Computed values

Formula & Symmetry & Theory & Remark & Photon energy at which the direct absorption coefficient reaches 1 μm⁻¹ [eV] & Calculated onset–gap separation (E_onset − E_gap) [eV] & Photon energy at which the direct absorption coefficient reaches 10 μm⁻¹ [eV] & Direct optical absorption coefficient α at λ = 589 nm [per μm] & Ideal solar cell efficiency for a 0.5 μm thick absorber with direct absorption only [%] \\
\hline
C3H8NNaO6S & P21/c, no. 14 & r2SCAN+rVV10 shifted to the HSE06 gap & - & 7.25 & 0.24 & 7.93 & 0.00 & 0.0 \\
CsRb2Ca2Br7 & I4/mmm, no. 139 & r2SCAN+rVV10 shifted to the HSE06 gap & - & 5.70 & 0.23 & 6.30 & 0.00 & 0.0 \\
BaV2F12 & C2, no. 5 & r2SCAN+rVV10 shifted to the HSE06 gap & - & 5.03 & 0.05 & 5.11 & 0.00 & 0.0 \\
C10H13N3O6 & P1, no. 1 & r2SCAN+rVV10 shifted to the HSE06 gap & - & 4.06 & 0.13 & 4.38 & 0.00 & 0.0 \\
LaCu2CmO4 & P-3m1 & r2SCAN shifted to the HSE06 gap & - & 3.88 & 0.08 & 4.20 & 0.00 & 0.1 \\
C13H9BrN4 & Cc, no. 9 & r2SCAN+rVV10 shifted to the HSE06 gap & - & 3.76 & 0.01 & 3.77 & 0.00 & 0.4 \\
C26H32N6NiO8 & P-1, no. 2 & r2SCAN+rVV10 shifted to the HSE06 gap & - & 3.69 & 0.19 & 4.83 & 0.00 & 0.5 \\
Sm2O3 (samaria) & C2/m, no. 12 & r2SCAN shifted to the HSE06 gap & 4f levels left out & 5.59 & 0.32 & 6.04 & 0.00 & 0.0 \\
CaH4P2O8 (monocalcium phosphate) & P-1, no. 2 & r2SCAN shifted to the HSE06 gap & - & 8.36 & 0.64 & 9.27 & 0.00 & 0.0 \\
Na2MgSiO4 & Pna21, no. 33 & r2SCAN shifted to the HSE06 gap & - & 6.47 & 0.82 & 6.90 & 0.00 & 0.0 \\
C6H6Cl2FeN2S2 & C2/c & r2SCAN+rVV10 shifted to the HSE06 gap & - & 3.13 & 0.12 & 3.59 & 0.00 & 2.2 \\
CuNpF6 & I4/m, no. 87 & r2SCAN shifted to the HSE06 gap & - & 3.69 & 0.00 & 3.72 & 0.00 & 0.6 \\